DFT results

one Ca atom on defect-free freestanding single-layer 1T-HfSe2 | RPBE on r2SCAN+rVV10 geometries (remark: not checked against measurements; may not be converged) | energy barrier for passing through the monolayer from the landing site 3.93 eV
2H-molybdenum ditelluride (space group P6_3/mmc, #194), Sn incorporated on the Te sublattice | r2SCAN+rVV10 | nearest-neighbour Sn–Mo distance, charge state 0 2.73 Å | off-center displacement of Sn (charge state 0) 0.28 Å | nearest-neighbour Sn–Mo distance, charge state -1 2.76 Å | off-center displacement of Sn (charge state -1) 0.05 Å
OH-terminated disordered RuO2 layer on Ru(0001) at 3.8 OH/nm², modelling native ruthenium oxide, WF6 adsorbed, 1.57 nm² cell | transition-state theory on r2SCAN+rVV10 (remark: not checked against measurements; includes a rearrangement of the surface; one patch of a glass that a learned potential made) | Arrhenius activation energy for molecular desorption (250 °C) 1.23 eV | log10 of the pre-exponential for desorption of the adsorbed molecule without reaction, in s⁻¹, at 250 °C 17.5 | common logarithm of k_des in s⁻¹ for the molecularly adsorbed species leaving intact at 150 °C 2.8 | common logarithm of k_des in s⁻¹ for the molecularly adsorbed species leaving intact at 250 °C 5.6 | common logarithm of k_des in s⁻¹ for the molecularly adsorbed species leaving intact at 350 °C 7.5 | common logarithm of k_des in s⁻¹ for the molecularly adsorbed species leaving intact at 450 °C 8.9
sphalerite zinc selenide, Cu incorporated on the Zn sublattice | DFT-HSE06 (remark: this method missed its lab check on levels) | no-phonon line energy for electron trapping by the defect in charge state 0 1.74 eV | lattice relaxation energy for electron capture by the 0 charge state 0.20 eV | average phonon energy ⟨ħω⟩ for electron trapping at a defect of charge 0 24 meV | lower-bound estimate of the Huang–Rhys parameter S for electron trapping in charge state 0 8.3 | classical CC-diagram barrier to nonradiative electron trapping by a defect of charge 0 2.94 eV | peak emission energy Eem for electron capture at charge 0 (if radiative) 1.54 eV
low-density non-crystalline InGaZnO4 (mass density 5.53 g/cm³), In atom (neighbours O at 2.06, 2.10 and 2.16 Å; nearest metal In at 3.28 Å; 2.38 Å from the defect) with the most spin in its sphere at an O vacancy (charge +1; the missing O was bonded to 3 In and 1 Ga; nearest metals Ga at 2.2 Å, In at 2.3 Å, In at 2.4 Å, In at 2.8 Å and In at 3.0 Å) | HSE06 on r2SCAN geometries (remark: not checked against measurements; a learned potential made the glass; this method's Ga and In couplings were 30 to 70% too small in two measured radicals; the isotropic part lacks core polarization; this form is never the stable one in HSE06) | isotropic ¹¹⁵In HFCC 5503 MHz | ¹¹⁵In hyperfine interaction along the principal axis of weakest coupling 5392 MHz | A_mid(¹¹⁵In) (hyperfine principal value of intermediate magnitude) 5399 MHz | largest-magnitude eigenvalue of the In-115 hyperfine matrix 5719 MHz
single Ru atom on free-standing monolayer 1H-MoS2 with one S of the top layer substituted by O | HSE06+rVV10 on r2SCAN+rVV10 geometries (remark: the same calculation in r2SCAN+rVV10 missed its lab check) | adsorption energy at the most stable site, relative to the isolated atom (positive = bound) 2.49 eV | energy at the penetration transition state, referenced to the free atom 0.33 eV | energy relative to an adatom on the pristine sheet at its deepest site 0.00 eV | relative energy of the pass-through transition state (zero: adatom on pristine sheet) 2.82 eV
CCHC(a) → CHC(a) + C(a) on the iridium (111) surface | r2SCAN+rVV10//rev-vdW-DF2 (remark: the same calculation in rev-vdW-DF2 missed its lab check) | Ea from the adsorbed reactant 1.22 eV
hydroxylated (001) surface of monoclinic HfO2 with 7.6 bridging OH groups per nm², band of the symmetric Si-C stretch of CH3 bonded to Si (one mode per cell) at the reacting site after the step O-H* + SiMe3(NMe2) → O-SiMe3* + HNMe2, 1.1 nm² cell | DFT-PBEsol (remark: not checked against measurements; the product may have lower forms) | IR intensity per cell from the dynamic dipole normal to the surface 0.2 km/mol
RhAl (space group Pm-3m), Pd on Rh's site at the antiphase boundary on (110), with a shift of 1/2[1-11], after sliding sideways from the ideal structure | DFT-r2SCAN | QTAIM charge of Pd in the site adjacent to the fault plane -1.65 e | nearest-neighbour distance of Pd at the site closest to the fault plane 2.567 Å | QTAIM charge of Pd at a site remote from the fault -1.70 e | distance between Pd and its closest neighboring atom, far from the fault 2.609 Å | V_rel (far from the fault) 2.0 Å³
P63mc ZnO containing 2.6×10²¹ cm⁻³ of Sb_Zn substitutional defects (6.25% of Zn sites), periodic array of neutral dopants, at the undoped r2SCAN lattice, site symmetry 1, no spin-orbit coupling | LAK on r2SCAN geometries (remark: not checked against measurements; another form is close in energy, and other methods may prefer it) | change in energy with doping of the lowest level arising from valence band edge splitting -0.054 eV | spectral weight (SW) of the lowest of the levels split from the top of the valence band 19 % | doping-induced shift of the second-lowest sublevel of the split valence band edge 0.015 eV | VBM spectral weight (second split component from the bottom) 51 %
surface reaction SiHCl3_ads → SiHCl2_ads + Cl_ads on single-crystal Rh(111) | harmonic transition-state theory on optB88-vdW//rev-vdW-DF2 (remark: the same calculation in rev-vdW-DF2 missed its lab check on barriers; it probably has a faster way to split) | log10 of the rate constant of the forward reaction in s⁻¹ at 200 °C 8.1 | log10 of the rate constant of the forward reaction in s⁻¹ at 300 °C 8.8 | log10 of the rate constant of the forward reaction in s⁻¹ at 400 °C 9.3 | log10 of the reverse rate constant in s⁻¹ at 300 °C, per site at unit coverages -3.9 | log10 of the reactive sticking coefficient at 300 °C -1.7
anatase TiO2 with 3 Ga for Ti and 1 interstitial Ga in 12 formula units, lowest arrangement found, stress-free, space group P1, the ideal anatase cell's axes a ≤ b | DFT-PBEsol (remark: not checked against measurements; includes local shifts around the defects) | average a-axis polar displacement of titanium atoms 0.005 Å | mean polar off-centring of titanium along the b axis 0.014 Å | polar displacement parallel to c averaged over titanium sites 0.024 Å | formal-charge ionic polarization 10.0 μC/cm2
methylated amorphous SiO2 (a model of SiOCH), with 2.8 Si-CH3 and 1.4 OH per nm², carrying the product of O-H* + MoOCl4 → O-MoOCl3* + HCl, H2 adsorbed, 1.45 nm² cell | rev-vdW-DF2//r2SCAN+rVV10 (remark: not checked against measurements; one patch of a glass that a learned potential made; the reference surface relaxed to a lower form; the slab may have a lower form) | adsorption energy for molecular (undissociated) adsorption, negative if favorable -0.08 eV
clean (110) facet of Mo, reaction Hhfac → C5HF6O2* + H* (by C-H scission; Hhfac = hexafluoroacetylacetone (enol)), 1.12 nm² cell | optB88-vdW//r2SCAN+rVV10 (remark: r2SCAN+rVV10 missed its lab check on barriers) | Ea from the adsorbed state 0.71 eV | TS energy relative to separated reactants -2.49 eV
gaseous Zr(OtBu)4⁺, doublet, cation of: tetrakis(tert-butoxo)zirconium | ωB97X-D3(BJ) | energy of zero-point vibrations 13.715 eV
H interstitial near the amorphous Al2O3/amorphous InGaZnO4 interface, 2.2 Å into the amorphous InGaZnO4 from interface 2, bonded to 1 O at charge +1, bonded to 1 In at charge -1 | TASK (remark: one site in one model; shallow levels aren't counted) | q for E_VBM ≤ EF ≤ E_CBM in a-InGaZnO4 1 e
cubic aluminum arsenide, interstitial Na | DD-RSH-CAM + a hydrogenic model with r2SCAN's band mass (remark: a lower state may be missing; this method missed its lab check) | trap level Et − Ev (+/0) 2.19 eV | trap depth Ec − Et (+/0) 0.04 eV
surface reaction Al(CH3CH(CH2)CH3)2F(ads) → Al(CH3CH(CH2)CH3)F(ads) + CH3CH(CH2)CH3(ads) on NiAl(110) with mixed Al/Ni termination | rev-vdW-DF2 (remark: this method puts whole depositions too far uphill) | reaction energy relative to isolated adsorbed species, without coadsorbate interactions 0.21 eV
fluorinated α-phase Al2O3(0001) with 10.2 F per square nanometre, reaction AlBr3* → Al vacancy + AlBr3(g) at a top Al atom (originally bonded to 3 F and 3 O), in a rebuilt form of the surface, 1.37 nm² cell | HSE06-D3(BJ)//r2SCAN+rVV10 (remark: not checked against measurements; a state may be metastable; the starting site has a lower form; the surface has many rebuilt forms, and lower ones may exist) | etch product desorption energy 4.50 eV
O interstitial in an W(110)-electroded amorphous Al2O3 stack, 3.5 Å inside the electrode from interface 1, 8.8×10¹³ per cm² | DFT-HSE06 (remark: one site in one model; only its sign was checked against measurements) | electron injection barrier shift (positive = EWF increase) -0.02 eV
substitutional Ir on the W site in freestanding 2H-WSe2 monolayer | dielectric-dependent range-separated hybrid r2SCAN (remark: such values missed their lab check) | trap level Et − Ev (0/−) 1.67 eV | trap depth Ec − Et (0/−) 0.91 eV | ε(0/-1) − E_vac -4.10 eV | trap level Et − Ev (−/2−) 2.67 eV | trap depth Ec − Et (−/2−) -0.09 eV | ε(-1/-2) − E_vac -3.10 eV
gas-phase dissociation GeCl(NMe2)2 → Ge(NMe2)2 + Cl | ωB97M-V//ωB97X-D3(BJ) (remark: not checked against measurements) | bond strength (BDE, 0 K) 2.20 eV
V_O near the interfaces of a HfO2/SiO2 bilayer on Si(001), 0.3 Å into the Si from interface 1, the upper (001) face of Si against SiO2, total charge 0, reaction: among the atoms of Si-Si + HCl, a step that breaks Si-Si, Hf-Cl and O-H and forms Si-H, Si-Cl and Si-H | RPBE + transition-state theory with a kT/h prefactor (remark: one path at one site in one model; a more direct path may be much lower; an end point may not be fully relaxed; more than one step, with one saddle converged; not checked against measurements) | log10(k_forward [s⁻¹]), ZPE included, at 125 °C -7.7 | log10(k_forward [s⁻¹]), ZPE included, at 400 °C 1.0
the reaction SiHBr* → SiBr* + H* on Si-terminated tetragonal MoSi2(112) | harmonic transition-state theory on optB88-vdW//rev-vdW-DF2 (remark: the same calculation in rev-vdW-DF2 missed its lab check on barriers; the surface itself rearranges; the barrier may be too low, as DFT didn't follow the whole path) | log10 of the reverse rate constant in s⁻¹ at 300 °C, per site at unit coverages 6.7
W–(CH3)3CN bond cleavage in adsorbed W((CH3)3CN) on W(110), with both fragments staying adsorbed | harmonic transition-state theory on rev-vdW-DF2 (remark: this method missed its lab check on barriers; the saddle has no imaginary mode on a rigid slab; the path may not begin at the reactant's pose) | log10 of the reverse rate constant in s⁻¹ at 300 °C, per site at unit coverages 3.5
β-Si3N4(0001) slab capped with 6.0 NH2/nm² and 6.0 NH/nm², etch step (*N)2(*NH)SiF + HF(g) + H2O(g) → (*N)2SiF2···*NH2 + H2O(g) (HF adding across the Si-N back bond (to *NH), with H2O as the proton's relay; biaxially strained by +4%), 1.62 nm² cell | r2SCAN+rVV10 | vacuum-aligned HOMO level of the starting slab -4.52 eV | lowest unoccupied level of the slab relative to the vacuum level before reaction -0.54 eV | E_HOMO − E_vac of the slab (after the step, any gaseous product desorbed) -4.57 eV | position of the slab's lowest empty electronic level after the step and loss of any gaseous product (vacuum level set to zero) -0.74 eV
YAl3N4 (space group Cm, #8), Ru incorporated on the Y sublattice, an ordered alloy | G₀W₀@r2SCAN + r2SCAN relaxation energies (remark: less sure for a partly filled d or f shell; the host's gap may be too narrow; not converged with the cell's size; not checked against measurements) | trap level Et − Ev (2+/+) 1.30 eV | trap level Et − Ev (+/0) 2.22 eV
isolated neutral Ne–Kr diatomic system, lowest electronic state found, positive if the Kr end is positive | scalar-relativistic r2SCAN | dipole moment at R = 2.8 Å -0.10 D | dipole moment at R = 3 Å -0.05 D
interstitial O in amorphous In-Ga-Zn oxide (In:Ga:Zn = 3:2:1), at a site where it rests at charge 0 as a peroxide ion, with O bonded to Ga at 1.93 Å, In at 2.28 Å, and O bonded to In at 2.25 Å, Fermi level at the conduction band minimum, against ½O2 | DFT-HSE06 (remark: a learned potential made the glass; not checked against measurements, and a related check on crystals missed; a single hole may be bound too weakly; one site in one model; a lower form of another sort isn't counted) | defect formation energy, q = -1 0.90 eV
amorphous Ga2O3, O atom (bonded to 3 Ga at 1.87 to 1.93 Å) (the lower in coupling of 2 such), defect-free, quenched sample 4 | r2SCAN with semicore states (remark: such values missed their lab check; a learned potential made the glass) | C_Q (e²qQ/h) of ¹⁷O 3.89 MHz
(O2)_Se in free-standing monolayer GaSe | dielectric-dependent range-separated hybrid r2SCAN (remark: depends on the cell's size; such values missed their lab check) | trap level Et − Ev (0/−) 3.40 eV | trap depth Ec − Et (0/−) 0.33 eV | ε(0/-1) − E_vac -3.39 eV
the reaction BHCl2* → BHCl* + Cl* on Ru(0001) | rev-vdW-DF2 | B-Cl bond length in the transition state (breaking bond) 2.17 Å | abs(ν_imag) at the TS, rigid slab 162 cm⁻¹ | q_ads(TS), net Bader charge -0.49 e | ΔE_ZPE‡ for the forward reaction -0.02 eV